Computed values

F on O's site in amorphous InGaZnO4 of low density (5.53 g/cm³), at an O site originally bonded to Ga at 1.90 Å, In at 2.25 Å, In at 2.25 Å, In at 2.32 Å, Fermi level at the conduction band minimum, against ½F2 and ½O2 | HISS (remark: a learned potential made the glass; not checked against measurements; one site in one model) | ΔEf (charge +1) -0.88 eV
splitting of Si(OSiH₃)₃-OH (SiO₂ model cluster) at the Si–O bond by H₂O₂ (its O–O bond remaining unbroken) under aqueous conditions, plus 3 explicit H2O, etchant conc. 1 M, proceeding associatively | LC-ωPBE-D3(BJ)/SMD//B3LYP-D4 (remark: this method missed its lab check; the change with temperature is unreliable) | log10 of the Eyring rate constant per bond (s⁻¹) at 80 °C and 1 M etchant -1.8
gas-phase dissociative electron attachment e⁻ + Si(CH2SiMe3)F3 → Si(CH2SiMe3)F2 + F⁻ | r²SCAN-D4//ωB97X-D3(BJ) (remark: not checked against measurements) | minimum energy thermochemically required for the reaction at 0 K 3.58 eV
clean (110) facet of Mo, HfCl4 adsorbed on a full inhibitor layer of trimethoxy(propyl)silane (bound by Si(nPr)(OMe)3 → SiC5H13O2* + CH2O* + ½ H2; 2.0 per nm²), less one molecule per cell,, cell footprint 1.54 nm² | rev-vdW-DF2//r²SCAN+rVV10 (remark: not checked against measurements; it binds more strongly between the inhibitors) | ΔE_ads for the molecularly adsorbed state (negative = stable) -2.39 eV
4H-SiC (P63mc), Te on C's site, 4H polytype, quasi-cubic (k) C site, charge +2, no free-carrier scattering, 1e20 defects/cm³ | r²SCAN + T-matrix and Boltzmann transport (remark: this method missed its lab check on dopants that give free carriers; the defect's scattering is probably a little low) | phonon thermal conductivity normal to the c-axis at 300 K 146 W/(m K) | lattice thermal conductivity along the c axis at 300 K 128 W/(m K)
Me2AlCl on bare Ti(0001), molecular adsorption, coverage 0.84 nm⁻² | rev-vdW-DF2 (remark: the program warned about an electronic state; at best metastable, as a reacted form is lower in r2SCAN+rVV10) | shortest Al-Ti bond length between adsorbate and surface 2.67 Å
bond scission of adsorbed Ru(C₂H₅)Cl₃ that gives Ru(C₂H₄)Cl₃* and H* on ruthenium (0001) | RPBE//rev-vdW-DF2 | activation barrier relative to the adsorbed reactant 0.89 eV
hydroxylated monoclinic HfO2(-111), with 2.3 terminal OH and 2.3 bridging OH per nm², band of the O-H stretch of hydrogen-bonded OH bonded to two Hf (2 modes per cell) at the reacting site before the step O-H* + WF6 → O-WF5* + HF, 1.3 nm² cell | DFT (PBEsol) (remark: not checked against measurements) | per-cell infrared absorption intensity for light polarized normal to the surface 92 km/mol